Calculated properties

Al5NiCo2Ir2, thin film exposing the (110) face, thickness ≈ 8 Å, indexed as {101} in the underlying tetragonal cell, Si substituted for the outermost Al; HSE06; density of electronic states g(E) within roughly 0.2 eV on either side of the Fermi level 0.258 states/eV per atom
HfVAu4 (P4/mmm), (101) surface, 6.4 Å film; PBEsol; net magnetization 0.0 μB per atom
SnPbSe2 (R-3m, #166), (11-20) slab, t_film = 10.6 Å; LDA (remark: doubtful: it includes the strain energy of another functional's geometry); surface energy σ 0.6 J m⁻²
Sn2GeSi5 (P3m1), neutral Si interstitial, 64-atom cell; AM05; calculated occupied-unoccupied gap 0.000 eV
Ge3Pb5 (Fmm2, #42); SevenNet-l3i5 (machine-learned potential) (remark: doubtful: it relaxed to a cell whose proportions differ from the given one's by over 8%); volume per atom 36 Å^3/atom
NiUSrBaO6 (F-43m, #216); HISS; bulk modulus 137 GPa
Sn4Ir4In2Ba (I-42m, #121); HSE06; calculated Eg 0.4 eV
LaAcS4 (Cm, #8), (010) slab, t_film = 12.9 Å; HSE06; ionization potential (IP) 5.1 eV
CuLi2As (P-3m1, #164), neutral Li vacancy (site 2 of 2), 32-atom supercell, referenced to the pure elements; HSE06 (remark: doubtful: it includes the strain energy of another functional's geometry); formation energy E_f 1.0 eV
In2Ir (I4/mcm, #140), (101) slab, t_film = 10.7 Å; r2SCAN; surface energy σ 0.8 J m⁻²
K2AlH5 (P4/mmm), neutral H vacancy (1-fold site), 32-atom cell, from the pure elements; r2SCAN+D3(BJ); formation energy E_f 1.4 eV
V2O5 (Cc, #9), neutral O vacancy (site 3 of 5), 28-atom supercell; r2SCAN (remark: doubtful); maximum site-projected spin moment 0.602 μB
BiIn3Ag2 (Fmm2, #42); r2SCAN; volume per atom 24 Å^3/atom
PdCuAl2 (P4/mmm), neutral Cu vacancy, 32-atom cell, from the pure elements; r2SCAN+rVV10; formation energy E_f 0.5 eV
AlPt8 (I4/mmm, #139), (100) slab, t_film = 4.1 Å; HSE06; density of electronic states g(E) within roughly 0.2 eV on either side of the Fermi level 0.832 states/eV per atom
AlRh9V2 (P4/mmm, #123); r2SCAN; density of electronic states g(E) within roughly 0.4 eV on either side of the Fermi level 0.756 states/eV per atom